crystal & case & theory & remark & result \\
\hline
aqueous equilibrium [Sn(H2O)6]⁴⁺ + Cl⁻ ⇌ [SnCl(H2O)5]³⁺ + H2O & - & PBE0-D3(BJ)/SMD//B3LYP-D4 with no outer waters & the same calculation in ωB97M-V/SMD missed its lab check; the method's mean absolute error on like measurements is 8.8 log units & log K for binding at 25 °C 22.8 \\
formation of [Zn(C2H3O3)(H2O)4]⁺ from [Zn(H2O)6]²⁺ and C2H3O3⁻ with release of 2 H2O in aqueous solution & ligand, in any protonation state: glycolate & PBE0-D3(BJ)/SMD//B3LYP-D4 with 12 explicit outer waters & the same calculation in ωB97M-V/SMD missed its lab check; the method's mean absolute error on like measurements is 2.2 log units & log K for binding at 25 °C 6.8 \\
reaction [La(H2O)9]³⁺ + NH2OH ⇌ [La(NH2OH)(H2O)7]³⁺ + 2 H2O in aqueous solution & ligand, in any protonation state: hydroxylamine & PBE0-D3(BJ)/SMD//B3LYP-D4 with no outer waters & the same calculation in ωB97M-V/SMD missed its lab check; the method's mean absolute error on like measurements is 8.8 log units & log K for binding at 25 °C -0.1 \\
the aqueous equilibrium [BiCl(H2O)7]²⁺ + Cl⁻ ⇌ [BiCl2(H2O)6]⁺ + H2O & - & ωB97M-V/SMD//B3LYP-D4 with 12 explicit outer waters plus a DLPNO-CCSD(T) correction found without them & the same calculation in ωB97M-V/SMD missed its lab check; the method's mean absolute error on like measurements is 2.3 log units & log K for binding at 25 °C 2.2 \\
aqueous equilibrium [Sr(H2O)9]²⁺ + C2H4O7P2⁴⁻ ⇌ [Sr(C2H4O7P2)(H2O)5]²⁻ + 4 H2O & ligand, in any protonation state: 1-hydroxyethane-1,1-diphosphonate & ωB97M-V/SMD//B3LYP-D4 with no outer waters & this method missed its lab check; the method's mean absolute error on like measurements is 8.1 log units & log K for binding at 25 °C 18.6; ΔG°_rxn(25 °C) -106.4 kJ/mol \\
reaction of [Pt(H2O)4]²⁺ with NH3 in water to give [Pt(NH3)(H2O)3]²⁺ and H2O & - & ωB97M-V/SMD//B3LYP-D4 with 12 explicit outer waters plus a DLPNO-CCSD(T) correction found without them & the same calculation in ωB97M-V/SMD missed its lab check; the method's mean absolute error on like measurements is 2.3 log units & log K for binding at 25 °C 13.4 \\
displacement of 2 H2O from [Pt(H2O)4]²⁺(aq) by C2O4²⁻(aq) to form [Pt(C2O4)(H2O)2](aq) & ligand, in any protonation state: oxalate & LC-ωPBE-D3(BJ)/SMD//B3LYP-D4 with no outer waters & the same calculation in ωB97M-V/SMD missed its lab check; the method's mean absolute error on like measurements is 8.8 log units & log K for binding at 25 °C 24.4 \\
ligand substitution [Y(H2O)8]³⁺ + C6H4O2²⁻ → [Y(C6H4O2)(H2O)7]⁺ + H2O in water & ligand, in any protonation state: catecholate & r2SCAN-D4/SMD//B3LYP-D4 with no outer waters & the same calculation in ωB97M-V/SMD missed its lab check; the method's mean absolute error on like measurements is 8.8 log units & log K for binding at 25 °C 24.1 \\
formation of [Ga(C4H5NO4)(H2O)3]⁺ from [Ga(H2O)6]³⁺ and C4H5NO4²⁻ in aqueous solution with release of 3 H2O & ligand, in any protonation state: L-aspartate & ωB97M-V/C-PCM//B3LYP-D4 with no outer waters & the same calculation in ωB97M-V/SMD missed its lab check & log K for binding at 25 °C 48.3 \\
the aqueous equilibrium [Fe(H2O)6]²⁺ + C3H4N2 ⇌ [Fe(C3H4N2)(H2O)5]²⁺ + H2O & ligand, in any protonation state: imidazole & LC-ωPBE-D3(BJ)/SMD//B3LYP-D4 with no outer waters & the same calculation in ωB97M-V/SMD missed its lab check; the method's mean absolute error on like measurements is 8.8 log units & log K for binding at 25 °C 3.8 \\
aqueous-phase displacement of H2O from the [CeF(H2O)7]²⁺ ion by F⁻ to form [CeF2(H2O)6]⁺ & - & LC-ωPBE-D3(BJ)/SMD//B3LYP-D4 with no outer waters & the same calculation in ωB97M-V/SMD missed its lab check; the method's mean absolute error on like measurements is 8.8 log units & log K for binding at 25 °C 14.5 \\
displacement of 2 H2O from [Sn(H2O)5]²⁺(aq) by HPO4²⁻(aq) to form [Sn(HPO4)(H2O)3](aq) & ligand, in any protonation state: phosphate & DLPNO-CCSD(T)/CBS//B3LYP-D4 plus ωB97M-V/SMD solvation with no outer waters & the same calculation in ωB97M-V/SMD missed its lab check; the method's mean absolute error on like measurements is 9.5 log units & log K for binding at 25 °C 22.7 \\